First-principles data

Calculations on Sr₇Au₃ intermetallic (P6₃mc) (cell and coordinates from the r²SCAN meta-GGA) with r2SCAN + SOC + Boltzmann transport with a constant relaxation time (remark: the same calculation in r2SCAN missed its lab check on Hall coefficients for a constant mean free path) yield a normal Hall coefficient at 295 K (low field along a, negative for n-type conduction) of -3.79 ×10⁻¹⁰ m³/C, a weak-field ordinary Hall constant at 295 K for a c-axis field (positive if hole-like) of 26.0 ×10⁻¹⁰ m³/C and a directional mean of the ordinary Hall coefficient for ω_cτ ≪ 1 at 295 K (R_H < 0 for electrons) of 6.15 ×10⁻¹⁰ m³/C.
With DFT (r2SCAN), we obtain for C on Si's site next to interstitial O in alpha-quartz SiO2 (P3221) (charge +1, C1 symmetry, local vibrational mode: the highest of 2) a mode kinetic energy fraction on the defect C of 0.67, a modal KE fraction (O neighbour, 1.28 Å from defect C) of 0.22, a modal KE fraction (O neighbour, 1.29 Å from defect C) of 0.06 and an angle of the mode eigenvector to the crystallographic c axis at the defect's carbon atom of 43 degrees.
Calculations on the etch reaction InF3(s) + 3 HBr(g) → InBr3(g) + 3 HF(g) of InF₃ (bulk) (R-3c) with RPBE//r2SCAN+rVV10 (remark: only r2SCAN+rVV10 has a lab check's verdict) yield a ΔE_overall per atom removed of -0.37 eV.
Calculations on interstitial H in amorphous In-Ga-Zn-O with an In:Ga:Zn atomic ratio of 1:3:6 (charge state q = -1, hydroxyl with r(O–Zn) = 2.04, 2.05 Å, r(O–Ga) = 2.11 Å and r(H···O) = 2.01 Å to the next O) with DFT (r2SCAN) (remark: a learned potential made the glass; this method's wavenumbers just missed their lab check) yield a harmonic O-H stretching frequency of 3570 cm-1, a length of the O–H bond of 0.974 Å and a Bader charge of the hydrogen atom of 0.60 e.
With scalar-relativistic LDA, we obtain for the Si + Ti system (two neutral atoms in free space) (lowest-energy state found, zero impact parameter, as a function of c.m. collision energy) (remark: not checked against measurements) a classical turning point at 1 eV of 1.615 Å, a classical turning point at 3 eV of 1.538 Å, a classical turning point at 10 eV of 1.375 Å, a classical turning point at 30 eV of 1.161 Å, a classical turning point at 100 eV of 0.918 Å and a classical turning point at 300 eV of 0.666 Å.
Calculations on the reaction [CHO2]* + Ru(tmm)(CO)3 → [CHO2]Ru(tmm)(CO)2* + CO (Ru(tmm)(CO)3 = tricarbonyl(trimethylenemethane)ruthenium) at a full inhibitor layer of HCOOH (bound by HCOOH + NH2* → CHO2* + NH3; 4.3 per nm²), less one molecule per cell, on amorphous Si₃N₄ film surface with NH₂ and NH site densities of 4.3 and 4.3 nm⁻², respectively (surface cell area 1.16 nm², p = 10 Pa) with transition-state theory on r2SCAN+rVV10 (remark: not checked against measurements; its edge-sharing tetrahedra may be unusually reactive; one patch of a glass that a learned potential made; the slab has a lower form; with estimated vibrations) yield a log10 of the net turnover frequency in s⁻¹ at 150 °C, neglecting competing reactions of -12.9, a log10 of the net turnover frequency in s⁻¹ at 250 °C, neglecting competing reactions of -10.5 and a log10 of the net turnover frequency in s⁻¹ at 350 °C, neglecting competing reactions of -8.8.
With ωB97M-V//ωB97X-D3(BJ), we obtain for the gas-phase dissociative electron attachment e⁻ + Si(NMe2)3(OEt) → Si(NMe2)3⁻ + OEt (remark: not checked against measurements; a structure keeps a stray imaginary mode) a 0 K thermochemical limit for the reaction of 4.10 eV.
Calculations on an O atom (bonded to 1 In and 2 Ga; 3.59 Å from the defect) at interstitial H (charge -1; as a hydroxyl; nearest metals Ga at 2.5 Å, In at 2.8 Å, Zn at 2.8 Å, Zn at 3.2 Å and Ga at 3.3 Å) in non-crystalline In–Ga–Zn oxide with [In]:[Ga]:[Zn] = 3:1:2 with LAK on r2SCAN geometries (remark: such values missed their lab check; a learned potential made the glass; it may ionize in a larger cell; metals trap two of the electrons, and in HSE06 such forms are almost never as stable as charge +1) yield an oxygen-17 quadrupolar coupling C_Q of 3.66 MHz.
With scalar-relativistic LDA, we obtain for the Fe + Tl system (two neutral atoms in free space) (ΔE = E_pair − ΣE_atom, lowest electronic state identified) (remark: not checked against measurements; lacks spin-orbit coupling, which matters here) an interaction energy ΔE_int at 1 Å of 177.6 eV, an interaction energy ΔE_int at 1.1 Å of 114.7 eV, an interaction energy ΔE_int at 1.2 Å of 74.92 eV, an interaction energy ΔE_int at 1.3 Å of 48.36 eV, an interaction energy ΔE_int at 1.4 Å of 31.06 eV and an interaction energy ΔE_int at 1.5 Å of 19.37 eV.
Calculations on corundum (Al₂O₃) (at 300 K within the relaxation time approximation) with HSE06 (partly with r2SCAN force constants) + Boltzmann transport (3- and 4-phonon and isotope scattering) yield a frequency up to which the spectral thermal conductivity integrates to 10% of κ_lat of 1.6 THz, a frequency up to which the spectral thermal conductivity integrates to 50% of κ_lat of 5.1 THz and a frequency up to which the spectral thermal conductivity integrates to 90% of κ_lat of 13 THz.
With harmonic transition-state theory on r2SCAN+rVV10//rev-vdW-DF2, we obtain for the elementary step AlCl₃I* → AlCl₃* + I* on the Al-terminated (110) surface of γ-TiAl (remark: the same calculation in rev-vdW-DF2 missed its lab check on barriers; the slab's lower magnetic state isn't used) a log₁₀ of the forward rate constant k_f (s⁻¹) at 200 °C of 4.3, a log₁₀ of the forward rate constant k_f (s⁻¹) at 300 °C of 5.7, a log₁₀ of the forward rate constant k_f (s⁻¹) at 400 °C of 6.6 and a log10 of the reverse rate constant in s⁻¹ at 300 °C, per site at unit coverages of -0.5.
With rev-vdW-DF2, we obtain for N2 adsorbed on Al-terminated Al3Ti(110) (remark: this method missed its lab check on binding energies) a harmonic Gibbs free energy of adsorption at 10 Pa and 200 °C of 0.47 eV, a harmonic Gibbs free energy of adsorption at 10 Pa and 300 °C of 0.72 eV and a harmonic Gibbs free energy of adsorption at 10 Pa and 400 °C of 0.97 eV.
With r2SCAN + a Boltzmann size-effect model, we obtain for η2-CuAl (C2/m) (single-crystalline, (110) top surface, I ∥ [11̄0], specularity parameter p = 0 at all surfaces) (remark: not checked against measurements; its bulk resistivity comes from a calculation that missed its lab check) a thin-film resistivity at 295 K and 5 nm thickness of 19.1 uOhm cm, a thin-film resistivity at 295 K and 10 nm thickness of 12.9 uOhm cm and a thin-film resistivity at 295 K and 20 nm thickness of 9.38 uOhm cm.
With ωB97M-V//ωB97X-D3(BJ), we obtain for gaseous WO2(OiPr) (name: isopropoxodioxotungsten) (remark: not checked against measurements) an AIE of 8.65 eV.
With unimolecular rate theory on ωB97M(2)//PBE0-D3(BJ), we obtain for gaseous cymene (10 Pa in 100 Pa of N2, cymene: p-cymene) (remark: the same calculation in ωB97M-V missed its lab check on main-group rates; faster routes may be missing) an upper-limit log10 k_tot (k_tot in s⁻¹), single-step unimolecular dissociation, all channels, 100 °C of -26.9, an upper-limit log10 k_tot (k_tot in s⁻¹), single-step unimolecular dissociation, all channels, 200 °C of -17.2, an upper-limit log10 k_tot (k_tot in s⁻¹), single-step unimolecular dissociation, all channels, 300 °C of -10.8, an upper-limit log10 k_tot (k_tot in s⁻¹), single-step unimolecular dissociation, all channels, 400 °C of -6.4 and a T at which k_uni,max = 0.01 s⁻¹ (upper bound, all one-step unimolecular decomposition channels) of 540 °C.
With DFT-PBEsol, we obtain for perovskite-phase SrTiO₃ with In occupying 1 of the Ti sites and F occupying 1 of the O sites in 4 formula units (stress-free P1 cell, most stable ordering found, pseudocubic frame with a ≤ b ≤ c) (remark: not checked against measurements; omits the quantum motion that keeps real SrTiO3 non-polar; includes local shifts around the defects) a mean Ti polar displacement ⟨u_a⟩ of 0.001 Å, a site-averaged Ti polar displacement δ_b of 0.078 Å and a mean Ti polar displacement along the c axis of 0.012 Å.
Calculations on Pca2₁ Hf₀.₅Zr₀.₅O₂ with 6.25% Ga on cation sites, compensated by vacancies on 1.56% of O sites (zero external stress, single Hf₁₅Zr₁₅Ga₂O₆₃ SQS cell, concerted ferroelectric switching via tetragonal geometry) with DFT (r2SCAN) (remark: not checked against measurements; the tetragonal structure is distorted) yield a ferroelectric switching barrier of 42.5 meV per formula unit, an energy difference between the reversed and initial states at fixed dopant positions of 33.3 meV per formula unit and a spontaneous polarization P_s (half the switched charge along c) of 42.3 μC/cm2.
With ωB97M-V//ωB97X-D3(BJ), we obtain for the gas-phase dissociative ionization e⁻ + MoO2(NMe2) → MoO2 + NMe2⁺ + 2 e⁻ (remark: not checked against measurements; a ground state's spin is unsure; the ion is taken intact, though it has a lower isomer) a 0 K thermochemical limit for the reaction of 12.64 eV.
Calculations on the reaction SiF2I2* → SiF2I* + I* on Si-terminated CoSi2(111) with harmonic transition-state theory on r2SCAN+rVV10//rev-vdW-DF2 (remark: the same calculation in rev-vdW-DF2 missed its lab check on barriers) yield a log₁₀ of the forward rate constant k_f (s⁻¹) at 200 °C of 9.1, a log₁₀ of the forward rate constant k_f (s⁻¹) at 300 °C of 9.7, a log₁₀ of the forward rate constant k_f (s⁻¹) at 400 °C of 10.2, a log10 of the reverse rate constant in s⁻¹ at 300 °C, per site at unit coverages of -4.4 and a log10 of the reactive sticking coefficient at 300 °C of -3.4.
With a mean-field microkinetic model on r2SCAN+rVV10//rev-vdW-DF2 (worse than guessing on published processes), we obtain for thermal ALD of Ru on Ru(0001) from RuCl4, then CH3CH2I, then H2 (doses: 10 Pa for 2 s then 100 Pa for 10 s then 100 Pa for 10 s, with 5 s purges) (remark: this model missed its lab check; the precursor may be bound too weakly, as this method favours another spin; no growth of Ru; that may be false, as this functional puts deposition too far uphill) a net areal density of Ru atoms added per cycle at 100 °C of 0.00 atoms/nm².
Calculations on the initial uptake of bis(ethylbenzene)molybdenum after the inhibitor butylphosphonic acid (100 Pa; a layer with a one-molecule gap in each cell wherever it stays) on bare TiN(100) versus amorphous Al2O3 with 7.2 OH per nm² (precursor at 10 Pa) with transition-state theory on r2SCAN+rVV10 (no better than guessing on published processes) (remark: this method missed its lab check on sticking probabilities; first steps on ideal surfaces, not a film's selectivity; one patch of a glass that a learned potential made; the slab has a lower form; this approach missed its lab check on selectivity; uptake on TiN(100) may be too low) yield a log10 of the uptake rate on TiN(100) over that on Al₂O₃ at 150 °C of -9.1.
With DFT-PBEsol, we obtain for W_5 cluster on the clean MgO(100) surface (without surface reaction) (remark: the same calculation in r2SCAN+rVV10 missed its lab check; the flat form isn't level) an energy of the heaped or upright form less the flat-lying form of -2.30 eV.
With rev-vdW-DF2, we obtain for NO(ads) on (Co,Si)-terminated CoSi(100) (Si precoverage = 15.4 atoms/nm²) (1.17 nm² surface supercell) (remark: the surface itself rearranges) a net Bader charge of the adsorbate of -2.32 e, a ΔΦ (after minus before adsorption) of 0.13 eV and a highest harmonic vibrational frequency of the adsorbate of 829 cm-1.
With r2SCAN-D4//ωB97X-D3(BJ), we obtain for vapor-phase SiH₄ addition to MoO₂Cl₂ producing MoH(O)(SiH₃O)Cl₂ (remark: not checked against measurements) a 298 K activation enthalpy for the singlet channel measured from the separated-reactant asymptote of 78.2 kJ/mol.
Calculations on the formation of Mo(C₆H₆)* and C₆H₆* from Mo(C₆H₆)₂* on the (110) facet of Mo already carrying 1.1 C₆H₆* per nm² (1.75 nm² surface supercell) with harmonic transition-state theory on optB88-vdW//rev-vdW-DF2 (remark: the same calculation in rev-vdW-DF2 missed its lab check on clean surfaces' barriers; the barrier may be too high, as the path starts above the reactants' lowest state; a lower path, on which other bonds change too, may exist; the path may rise further; only an estimate, as no saddle converged; may be too fast, as any rise to the separated fragments isn't counted) yield a log₁₀ of the forward rate constant k_f (s⁻¹) at 200 °C of -3.9, a log₁₀ of the forward rate constant k_f (s⁻¹) at 300 °C of -1.1 and a log₁₀ of the forward rate constant k_f (s⁻¹) at 400 °C of 0.8.
Calculations on the monoanion [AsO₂(OH)₂]⁻ in water solution (tetrahedral geometry, singlet state) with ωB97M-V/SMD//B3LYP-D4 with no outer waters yield an As charge in Knizia's intrinsic atomic orbital scheme of 2.11 e, an average intrinsic atomic orbital (IAO) charge per OH ligand of -0.45 e, an IAO charge q(O_oxo), mean per ligand of -1.1 e and an intrinsic atomic orbital (IAO) charge of the most positive hydrogen of 0.419 e.
With LDA on r2SCAN+rVV10 geometries, we obtain for a free-standing (011) film of 4 cation layers cut from polar orthorhombic (Pca21) Hf0.5Zr0.5O2 (polar axis c, Hf and Zr in alternate planes, with 1 × (OH⁻ added on the positive face and H⁺ added on the negative face) per 37 Å² cell) (remark: not checked against measurements; sensitive to the arrangement of H) a vacuum level (VL) offset of the +P face with respect to the −P face of 0.97 eV.
With PW6B95-D3(BJ)//ωB97X-D3(BJ), we obtain for the gas-phase reaction MoOCl4 + SiF(OH)(OSiH3)2 → MoO(OSiF(OSiH3)2)Cl3 + HCl (second reactant: a molecular model of a silanol beside a fluoride; surface modeled: silica) (remark: not checked against measurements) an enthalpy of reaction at 298 K of -23.9 kJ/mol.
With r2SCAN+rVV10 on rescaled r2SCAN geometries, we obtain for WSi2 (I4/mmm) an E_f of -0.33 eV atom⁻¹. In experiments on WSi2 (I4/mmm), the formation enthalpy is -94.1 kJ/mol (298 K).
With ωB97M-V//ωB97X-D3(BJ), we obtain for W(C₂H₄)(CO)₅⁺ → C₂H₄⁺ + W(CO)₅ (gas phase) (remark: not checked against measurements; far from the other functionals) an energy change on dissociation at 0 K of 4.20 eV.
Calculations on an O atom (bonded to 3 In; 3.28 Å from the defect) at an O vacancy (charge 0; the missing O was bonded to 4 In; nearest metals In at 1.6 Å, In at 2.1 Å, In at 2.1 Å and In at 2.7 Å) in amorphous-phase In₂O₃ with DFT (r2SCAN) (remark: not checked against measurements; a learned potential made the glass; it may ionize in a larger cell; with the core hole its sign may differ) yield an O 1s binding energy shift in the initial-state approximation, relative to the O mean in the pristine film of -0.52 eV and an O 1s binding energy shift in the initial-state approximation, relative to the same atom without the defect of -0.07 eV.
Calculations on SiCl4 adsorbed on fluorinated anatase TiO2(001), with 4.7 terminal F per nm² (non-dissociative adsorption, θ = 0.78 nm⁻²) with rev-vdW-DF2//r2SCAN+rVV10 (remark: not checked against measurements; the real surface's reconstruction is left out) yield an E_ad (negative values indicate attraction to the surface) of -0.72 eV.